Computed values

formula & space group & system & functional & remark & result \\
\hline
amorphous Al₂O₃ on an amorphous InGaZnO₄ substrate & - & Zn atom (bonded to 3 O at 1.83 to 2.08 Å and 1 N at 2.02 Å; bonded to the added N; 0.2 Å into the amorphous InGaZnO4 from the interface) at N on O's site with added H (charge 0; 0.7 Å into the amorphous InGaZnO4 from the interface) in a stack & r2SCAN ΔSCF on HSE06 geometries & atoms' shifts narrowly missed their lab check; one small model of the interface; includes a wider rearrangement of the stack & ΔBE(Zn 2p) vs. the interior mean of defect-free amorphous InGaZnO₄ 0.12 eV \\
a-In–Ga–Zn–O with cation ratio In:Ga:Zn = 1:3:6 & - & Zn atom (neighbours O at 2.01, 2.02, 2.04 and 2.07 Å; H at 1.69 Å; nearest metal Ga at 2.76 Å; 1.69 Å from the defect) at interstitial H (charge -1; as H on metal; nearest metals Zn at 1.7 Å, Ga at 1.7 Å, Zn at 2.5 Å, Zn at 2.9 Å and Zn at 3.1 Å) & HSE06 ΔSCF on r2SCAN geometries & not checked against measurements; a learned potential made the glass; usually not the lowest form at this charge; without the cell's charged background, about 0.2 eV higher per unit of positive charge & Zn 2p BE shift vs. mean Zn BE of the defect-free film -0.31 eV \\
a-In–Ga–Zn–O with cation ratio In:Ga:Zn = 2:1:3 & - & Zn atom (with a share of the trapped electrons; neighbours O at 2.02, 2.08 and 2.10 Å; nearest metal Zn at 2.43 Å; 1.63 Å from the defect) at an O vacancy (charge 0; the missing O was bonded to 1 In, 1 Ga and 2 Zn; nearest metals Zn at 1.6 Å, Zn at 1.6 Å, In at 2.0 Å, Ga at 2.3 Å and Zn at 3.3 Å) & r2SCAN ΔSCF & not checked against measurements; a learned potential made the glass & Zn 2p BE shift vs. mean Zn BE of the defect-free film 0.01 eV \\
a-In–Ga–Zn–O with cation ratio In:Ga:Zn = 3:1:1 & - & Zn atom (with a share of the trapped electrons; neighbours O at 1.98, 2.02 and 2.06 Å; nearest metal In at 2.55 Å; 1.66 Å from the defect) at an O vacancy holding one H (charge -1; as H on metal; the missing O was bonded to 2 In and 2 Zn; nearest metals Zn at 1.7 Å, In at 1.9 Å, Zn at 2.2 Å, In at 2.4 Å and Zn at 3.3 Å) & HSE06 ΔSCF on r2SCAN geometries & not checked against measurements; a learned potential made the glass; it may ionize in a larger cell; metals trap two of the electrons, and in HSE06 such forms are almost never as stable as charge +1; without the cell's charged background, about 0.2 eV higher per unit of positive charge & Zn 2p BE shift vs. mean Zn BE of the defect-free film -0.19 eV \\
amorphous In-Ga-Zn oxide (In:Ga:Zn = 1:1:4) & - & Zn atom (neighbours O at 1.91, 1.98, 2.07, 2.07 and 2.19 Å; nearest metal Zn at 2.83 Å), defect-free, quenched sample 6 & r2SCAN ΔSCF & not checked against measurements; a learned potential made the glass & Zn 2p BE shift vs. mean Zn BE of the defect-free film -0.55 eV \\
amorphous GaZnO_x (Ga/Zn = 5/1) & - & Zn atom (neighbours O at 1.89, 2.09 and 2.11 Å; H at 1.67 Å; nearest metal Ga at 2.70 Å; 1.67 Å from the defect) at an O vacancy holding one H (charge -1; as H on metal; the missing O was bonded to 2 Ga and 1 Zn; nearest metals Ga at 1.4 Å, Ga at 1.8 Å, Zn at 2.8 Å, Ga at 3.2 Å and Ga at 3.3 Å) & LAK ΔSCF on r2SCAN geometries & not checked against measurements; a learned potential made the glass; metals trap two of the electrons; without the cell's charged background, about 0.2 eV higher per unit of positive charge & Zn 2p BE shift vs. mean Zn BE of the defect-free film 0.19 eV \\
amorphous In-Zn oxide (In:Zn = 1:3) & - & Zn atom (with a share of the trapped electrons; neighbours O at 2.01, 2.05, 2.06 and 2.29 Å; nearest metal Zn at 2.63 Å; 1.67 Å from the defect) at an O vacancy with one H 2.5 Å away (charge -1; as H on metal; the missing O was bonded to 1 In and 3 Zn; the metals nearest to the vacant site are Zn at 1.5 Å, Zn at 1.7 Å, In at 2.1 Å, Zn at 2.1 Å and Zn at 3.1 Å) & r2SCAN ΔSCF & not checked against measurements; a learned potential made the glass; it may ionize in a larger cell; metals trap two of the electrons, and in HSE06 such forms are almost never as stable as charge +1; without the cell's charged background, about 0.2 eV higher per unit of positive charge & Zn 2p BE shift vs. mean Zn BE of the defect-free film 0.08 eV \\
amorphous InZnO_x (In/Zn = 1/2) & - & Zn atom (with a share of the trapped electrons; neighbours O at 1.92, 1.98 and 2.10 Å; nearest metal Zn at 2.39 Å; 1.83 Å from the defect) at an O vacancy (charge 0; the missing O was bonded to 1 In and 3 Zn; nearest metals Zn at 1.7 Å, Zn at 1.8 Å, In at 2.2 Å, Zn at 2.7 Å and In at 3.0 Å) & HSE06 ΔSCF on r2SCAN geometries & not checked against measurements; a learned potential made the glass; it may ionize in a larger cell; includes a lasting rearrangement of the glass & Zn 2p BE shift vs. mean Zn BE of the defect-free film -0.27 eV \\
amorphous Ga-Zn oxide (Ga:Zn = 1:5) & - & Zn atom (neighbours O at 1.93, 1.99 and 2.13 Å; H at 1.61 Å; nearest metal Ga at 2.69 Å; 1.61 Å from the defect) at an O vacancy holding one H (charge -1; as H on metal; the missing O was bonded to 1 Ga and 3 Zn; nearest metals Ga at 1.6 Å, Zn at 1.8 Å, Zn at 2.1 Å, Zn at 2.7 Å and Ga at 3.2 Å) & HSE06 ΔSCF on r2SCAN geometries & not checked against measurements; a learned potential made the glass; metals trap two of the electrons, and in HSE06 such forms are almost never as stable as charge +1; without the cell's charged background, about 0.2 eV higher per unit of positive charge & Zn 2p BE shift vs. mean Zn BE of the defect-free film 0.38 eV \\
amorphous Al₂O₃ on an amorphous InGa₃Zn₂O₈ substrate & - & Zn atom (bonded to 3 O at 1.97 to 2.19 Å and 1 Ga at 2.39 Å; 1.9 Å from the defect's centre; 0.2 Å into the amorphous InGa3Zn2O8 from the interface) at an O vacancy (charge 0; 0.2 Å into the amorphous InGa3Zn2O8 from the interface) in a stack & r2SCAN ΔSCF on HSE06 geometries & atoms' shifts narrowly missed their lab check; one small model of the interface & ΔBE(Zn 2p) vs. the interior mean of defect-free amorphous InGa₃Zn₂O₈ 0.39 eV \\
amorphous Ga-Zn oxide (Ga:Zn = 1:1) & - & Zn atom (with a share of the trapped electrons; neighbours O at 1.87, 2.13 and 2.18 Å; nearest metal Ga at 2.48 Å; 1.41 Å from the defect) at an O vacancy (charge 0; the missing O was bonded to 1 Ga and 2 Zn; nearest metals Zn at 1.4 Å, Ga at 1.7 Å, Zn at 1.9 Å, Ga at 3.1 Å and Ga at 3.4 Å) & LAK ΔSCF on r2SCAN geometries & not checked against measurements; a learned potential made the glass & Zn 2p BE shift vs. mean Zn BE of the defect-free film 0.27 eV \\
amorphous In-Zn oxide (In:Zn = 1:1) & - & Zn atom (neighbours O at 2.01, 2.03 and 2.07 Å; H at 1.73 Å; nearest metal Zn at 3.06 Å; 1.73 Å from the defect) at an O vacancy holding one H (charge -1; as H on metal; the missing O was bonded to 1 In and 2 Zn; nearest metals Zn at 1.7 Å, In at 1.9 Å, Zn at 2.0 Å, Zn at 3.1 Å and Zn at 3.4 Å) & LAK ΔSCF on r2SCAN geometries & not checked against measurements; a learned potential made the glass; it may ionize in a larger cell; metals trap two of the electrons, and in HSE06 such forms are almost never as stable as charge +1; without the cell's charged background, about 0.2 eV higher per unit of positive charge & Zn 2p BE shift vs. mean Zn BE of the defect-free film 0.25 eV \\
zinc-blende ZnS & F-43m & Al on Zn's site next to a vacancy of S, charge -1, atom: Zn with 3 S at 2.44 to 2.95 Å and 1 Al at 2.49 Å, 1.7 Å from the defect & PBEsol ΔSCF on r2SCAN geometries & such values missed their lab check, which had only other elements & Zn 2p core-level shift relative to the perfect crystal -0.71 eV \\
amorphous InZnO_x (In/Zn = 1/5) & - & Zn atom (neighbours O at 1.93, 1.94, 1.96 and 2.08 Å; nearest metal Zn at 2.67 Å; 3.89 Å from the defect) at interstitial H (charge +1; as a hydroxyl; nearest metals Zn at 2.4 Å, Zn at 2.5 Å, Zn at 2.5 Å, Zn at 2.6 Å and Zn at 2.6 Å) & r2SCAN ΔSCF & not checked against measurements; a learned potential made the glass; includes a lasting rearrangement of the glass; without the cell's charged background, about 0.2 eV higher per unit of positive charge & Zn 2p BE shift vs. mean Zn BE of the defect-free film -0.08 eV \\
amorphous Ga-Zn oxide (Ga:Zn = 1:2) & - & Zn atom (with a share of the trapped electrons; neighbours O at 1.94, 2.00 and 2.21 Å; nearest metal Zn at 2.48 Å; 2.31 Å from the defect) at interstitial H (charge -1; as a hydroxyl; nearest metals Zn at 2.3 Å, Zn at 2.4 Å, Zn at 2.6 Å, Zn at 2.7 Å and Ga at 3.0 Å) & LAK ΔSCF on r2SCAN geometries & not checked against measurements; a learned potential made the glass; metals trap two of the electrons, and in HSE06 such forms are almost never as stable as charge +1; includes a lasting rearrangement of the glass; without the cell's charged background, about 0.2 eV higher per unit of positive charge & Zn 2p BE shift vs. mean Zn BE of the defect-free film -0.34 eV \\
melt-quenched amorphous InGaZnO₄ (quench rate 3 K/ps) & - & nearest metal to an H on metal at an O vacancy holding one H (charge +1) & HSE06 ΔSCF on r2SCAN geometries & not checked against measurements; a learned potential made the glass; without the cell's charged background, about 0.2 eV higher per unit of positive charge; some sites include a lasting rearrangement of the glass & mean Zn 2p core-level binding-energy shift over 9 Zn sites (relative to the Zn mean in the defect-free film) 0.29 eV; Zn 2p CLS (min. of 9 Zn sites, site BE minus average Zn BE in the defect-free film) -0.12 eV; Eb(Zn 2p, highest of 9 Zn sites) − Eb(Zn 2p, defect-free film mean) 0.73 eV \\
a-In–Ga–Zn–O with cation ratio In:Ga:Zn = 4:1:1 & - & Zn atom (neighbours O at 1.92, 1.97, 2.02 and 2.03 Å; nearest metal In at 2.91 Å; 1.92 Å from the defect) at an O vacancy (charge +2; the missing O was bonded to 2 In and 1 Zn; nearest metals Zn at 1.9 Å, In at 1.9 Å, In at 2.3 Å, In at 3.1 Å and In at 3.2 Å) & HSE06 ΔSCF on r2SCAN geometries & not checked against measurements; a learned potential made the glass; without the cell's charged background, about 0.2 eV higher per unit of positive charge & Zn 2p BE shift vs. mean Zn BE of the defect-free film 0.09 eV \\
beta-gallium oxide & - & S–Zn complex (S_O–Zn_Ga), charge +1, on the O site with 3 Ga at 1.84 to 1.94 Å and the Ga site with 6 O at 1.94 to 2.07 Å, atom: Zn with 5 O at 1.96 to 2.14 Å and 1 S at 2.65 Å, part of the defect & r2SCAN ΔSCF & such values missed their lab check, which had only other elements & Zn 2p core-level shift with respect to Zn_Ga in the -1 charge state 1.13 eV; initial-state Zn 2p binding-energy shift with respect to the Zn_Ga defect with charge -1 1.53 eV; Zn 2p XPS shift due to final-state effects (referenced to zinc substituting for gallium in the -1 charge state) -0.40 eV \\
amorphous Ga-Zn oxide (Ga:Zn = 2:1) & - & Zn atom (with a share of the trapped electrons; neighbours O at 1.98, 2.08 and 2.16 Å; H at 2.02 Å; nearest metal Ga at 2.60 Å; 1.64 Å from the defect) at an O vacancy with one H 2.0 Å away (charge -1; as H on metal; the missing O was bonded to 2 Ga and 2 Zn; the metals nearest to the vacant site are Ga at 1.5 Å, Zn at 1.6 Å, Ga at 2.0 Å, Zn at 2.7 Å and Zn at 2.8 Å) & LAK ΔSCF on r2SCAN geometries & not checked against measurements; a learned potential made the glass; metals trap two of the electrons; without the cell's charged background, about 0.2 eV higher per unit of positive charge & Zn 2p BE shift vs. mean Zn BE of the defect-free film -0.22 eV \\
amorphous In-Ga-Zn oxide (In:Ga:Zn = 1:3:2) & - & Zn atom (neighbours O at 1.90, 1.93, 1.98 and 2.10 Å; nearest metal Ga at 2.81 Å), defect-free, quenched sample 6 & HSE06 ΔSCF on r2SCAN geometries & not checked against measurements; a learned potential made the glass & Zn 2p BE shift vs. mean Zn BE of the defect-free film 0.03 eV \\
aluminum nitride (AlN) & - & S–Zn complex (S_N–Zn_Al), charge 0, atom: Zn with 3 N at 1.97 to 1.98 Å and 1 S at 2.25 Å, part of the defect & HSE06 ΔSCF on r2SCAN geometries & such values missed their lab check, which had only other elements & Zn 2p core-level shift with respect to Zn_Al in the -1 charge state 0.87 eV \\
a-In–Ga–Zn–O with cation ratio In:Ga:Zn = 2:3:1 & - & Zn atom (neighbours O at 1.85, 1.96 and 2.04 Å; H at 1.65 Å; nearest metal Zn at 2.68 Å; 1.65 Å from the defect) at an O vacancy holding one H (charge +1; as H on metal; the missing O was bonded to 1 In, 1 Ga and 2 Zn; nearest metals Zn at 1.9 Å, Zn at 2.0 Å, Ga at 2.1 Å, In at 2.4 Å and In at 3.3 Å) & HSE06 ΔSCF on r2SCAN geometries & not checked against measurements; a learned potential made the glass; without the cell's charged background, about 0.2 eV higher per unit of positive charge & Zn 2p BE shift vs. mean Zn BE of the defect-free film 0.21 eV \\
amorphous Al₂O₃ on an amorphous InGaZn₄O₇ substrate & - & Zn atom (bonded to 3 O at 1.88 Å; 2.6 Å from the defect's centre; 2.7 Å into the amorphous InGaZn4O7 from the interface) at an O vacancy (charge +2; 1.4 Å into the amorphous InGaZn4O7 from the interface) in a stack & r2SCAN ΔSCF on HSE06 geometries & atoms' shifts narrowly missed their lab check; one small model of the interface & ΔBE(Zn 2p) vs. the interior mean of defect-free amorphous InGaZn₄O₇ 1.07 eV \\
a-In–Ga–Zn–O with cation ratio In:Ga:Zn = 1:2:1 & - & Zn atom (with a share of the trapped electrons; neighbours O at 1.95, 1.97 and 2.00 Å; nearest metal In at 2.64 Å; 5.17 Å from the defect) at interstitial H (charge -1; as a hydroxyl; nearest metals In at 2.6 Å, In at 2.6 Å, Ga at 2.7 Å, Ga at 2.8 Å and Ga at 3.0 Å) & r2SCAN ΔSCF & not checked against measurements; a learned potential made the glass; metals trap two of the electrons, and in HSE06 such forms are almost never as stable as charge +1; includes a lasting rearrangement of the glass; without the cell's charged background, about 0.2 eV higher per unit of positive charge & Zn 2p BE shift vs. mean Zn BE of the defect-free film 0.09 eV \\
a-In–Ga–Zn–O with cation ratio In:Ga:Zn = 5:1:6 & - & Zn atom (neighbours O at 1.94, 1.99, 2.01 and 2.05 Å; nearest metal Zn at 2.72 Å), melt-quench model no. 6, without defects & LAK ΔSCF on r2SCAN geometries & not checked against measurements; a learned potential made the glass & Zn 2p BE shift vs. mean Zn BE of the defect-free film 0.12 eV \\
amorphous SiO₂ on an amorphous InGaZnO₄ substrate & - & Zn atom (bonded to 4 O at 1.94 to 2.22 Å and 1 Cl at 2.43 Å; bonded to the added Cl; 0.2 Å into the amorphous InGaZnO4 from the interface) at an O vacancy with added Cl (charge +1; 2.5 Å into the amorphous InGaZnO4 from the interface) in a stack & HSE06 ΔSCF & atoms' shifts narrowly missed their lab check; one small model of the interface; includes a wider rearrangement of the stack & ΔBE(Zn 2p) vs. the interior mean of defect-free amorphous InGaZnO₄ 0.68 eV \\
amorphous HfO2 on amorphous InGaZn4O7 & - & Zn atom (bonded to 3 O at 1.94 to 2.10 Å and 1 Zn at 2.61 Å; 1.7 Å from the defect's centre; 2.6 Å into the amorphous InGaZn4O7 from the interface) at an O vacancy (charge 0; 2.7 Å into the amorphous InGaZn4O7 from the interface) in a stack & r2SCAN ΔSCF on HSE06 geometries & atoms' shifts narrowly missed their lab check; one small model of the interface & Zn 2p core-level shift (CLS) referenced to the same atom in the defect-free cell 0.13 eV \\
a-In–Ga–Zn–O with cation ratio In:Ga:Zn = 3:2:1 & - & Zn atom (neighbours O at 1.85, 1.92 and 1.94 Å; nearest metal Ga at 2.90 Å; 2.46 Å from the defect) at an O vacancy (charge +2; the missing O was bonded to 3 In and 1 Zn; nearest metals In at 2.3 Å, In at 2.3 Å, Zn at 2.5 Å, In at 2.5 Å and Ga at 3.4 Å) & HSE06 ΔSCF on r2SCAN geometries & not checked against measurements; a learned potential made the glass; includes a lasting rearrangement of the glass; without the cell's charged background, about 0.2 eV higher per unit of positive charge & Zn 2p BE shift vs. mean Zn BE of the defect-free film 0.78 eV \\
amorphous In-Zn oxide (In:Zn = 5:1) & - & Zn atom (neighbours O at 1.98, 1.98, 2.00 and 2.04 Å; nearest metal In at 3.10 Å; 2.34 Å from the defect) at interstitial H (charge +1; as a hydroxyl; nearest metals Zn at 2.3 Å, Zn at 2.3 Å, In at 2.5 Å, In at 2.6 Å and In at 2.7 Å) & r2SCAN ΔSCF & not checked against measurements; a learned potential made the glass; without the cell's charged background, about 0.2 eV higher per unit of positive charge & Zn 2p BE shift vs. mean Zn BE of the defect-free film 0.45 eV \\